DFT results

At the HSE level, Ba8Hf7TiO24 in Amm2 shows a theoretical electronic band gap of 4.5 eV.